Computed values

CaYPd5Ge2 (P4/mmm), H_i^0 defect, 36-atom host supercell, chemical potentials taken from the elemental phases / PBEsol / formation enthalpy -0.12 eV
Cd2SnO4 (Pbam), Pt_Cd defect, substitution level 1/8 / r²SCAN / a-axis length 5.594 Å / length of lattice vector b 9.921 Å / c-axis lattice parameter 3.216 Å / ⟨dNN⟩ (dopant site, 6-fold coordination) 2.345 Å / lattice volume change on a per-atom basis 0.473 %